Calculated properties

Calculations on CaScCu2Al2 (space group P-3m1) with HSE12 (remark: without LO-TO splitting) yield a highest zone-center phonon of 320 cm-1.